First-principles data

Formula; System; Method; Remark; Reactive adsorption energy from the gas (negative if exothermic) [eV]
Si(OEt)4 adsorbed on Si(100)-(2×1), with one F on each dimer atom; coverage 0.85 per nm², reacted: split into SiC6H15O3F (with F from the surface, unbound) and C2H5O (on Si), 1 Si-O bond opened; RPBE-D3//r2SCAN+rVV10; "not checked against measurements; other products may be lower"; -0.78